PBEsol run on TaNbSiC3 in P3m1 finished: incompressibility = 209 GPa
PET-OMat-S (machine-learned potential) run on Ga3AlAs2Bi2 in P3m1 finished: incompressibility = 44 GPa
PBEsol run on ScGa2AlN4 in I-4 finished: incompressibility = 177 GPa
PET-OMAD-S (machine-learned potential) run on Ca3Sn2Cu2As4 in P-3m1 finished: incompressibility = 47 GPa
PBEsol run on MgTaPt2 in P4/mmm finished: incompressibility = 176 GPa
HSE06 run on ZrNbGa4 in F-43m finished: incompressibility = 137 GPa
PBEsol run on Ti5AlMo3Ni3 in Cmm2 finished: incompressibility = 175 GPa
N12 run on AgCuIn2Te4 in I-42m finished: incompressibility = 43 GPa
PBEsol run on Hf2TaV3C4 in C2 (remark: doubtful: it relaxed to a cell whose proportions differ from the given one's by over 8%) finished: incompressibility = 217 GPa
PBEsol run on wolframite-type ScNbO4 finished: incompressibility = 174 GPa
LDA run on In2Ga2Se2STe in Cm finished: incompressibility = 31 GPa
PET-OMat-S (machine-learned potential) run on Nb3CrMo4 in P4/mmm finished: incompressibility = 222 GPa
PBEsol run on LaTlS2 in R-3m finished: incompressibility = 46 GPa
rVV10 run on Ge3TeSe8 in R-3m finished: incompressibility = 35 GPa
HSE06 run on Ta2W2Ti in I4mm finished: incompressibility = 208 GPa
PBEsol run on LiCa2Mg3Au6 in Cmmm (remark: doubtful: it relaxed to a cell whose proportions differ from the given one's by over 8%) finished: incompressibility = 68 GPa